Simulation summary

## Au1 Cl2 Fr3 (Immm)
HSE06 results
calculated VBM–CBM gap: 3.4 eV

## Mo1 Se2 Te2 W1 (P-3m1)
HSE06 results
calculated VBM–CBM gap: 1.0 eV

## La2Ag2In (P4/mbm)
r²SCAN results
calculated VBM–CBM gap: 0.0 eV

## Ho1 La1 S4 Tl2 (P2/m)
HSE06 results
remark: 4f levels left out
calculated VBM–CBM gap: 2.2 eV

## C1 Cl1 Na1 O2 (C2/m)
HSE06 results
calculated VBM–CBM gap: 6.0 eV

## Ag1 Cr1 S4 Ti1 (P2)
r²SCAN results
calculated VBM–CBM gap: 0.6 eV

## Ga2 Hf1 Li2 Pt2 Ti1 (P-4m2)
r²SCAN results
calculated VBM–CBM gap: 1.4 eV

## As2 La1 Pd3 (C2/m)
r²SCAN results
calculated VBM–CBM gap: 0.0 eV